First-principles data

At the r2SCAN + T-matrix and Boltzmann transport level, Zn_Si in 3C-SiC (charge q = 0, 2S = 2) (remark: this method missed its lab check; leaves out scattering by the defect's spin or reorientation; may not be converged in the phonon mesh; rough, as its spin state depends on the k-points) shows a threshold defect concentration (lowering the lattice thermal conductivity at 300 K by 10%) of 1.7e+18 cm⁻³ and a threshold defect concentration (lowering the lattice thermal conductivity at 300 K by 50%) of 4.6e+19 cm⁻³.